Computed values

Task: estimate the transition-state theory on r2SCAN+rVV10 (no better than guessing on published processes) result for the initial uptake of tetrakis(dimethylamido)hafnium after the inhibitor butylphosphonic acid (100 Pa; a layer with a one-molecule gap in each cell wherever it stays) on native copper oxide, modeled as Cu₂O(100) with 5.6 bridging OH groups per nm², versus amorphous HfO₂ with 6.7 OH groups per nm² (precursor gas at 10 Pa) (remark: this method missed its lab check on sticking probabilities; first steps on ideal surfaces, not a film's selectivity; one patch of a glass that a learned potential made; the limits are for a further step that takes 1 s or no time; this approach missed its lab check on selectivity; uptake on HfO2 may be too high; uptake on oxidised Cu is rough).
Answer: lower limit of log10 of the uptake rate on oxidized Cu over that on HfO₂ at 350 °C -24.1 and upper limit of the base-10 logarithm of the uptake rate on oxidised copper relative to HfO₂ at 350 °C -21.7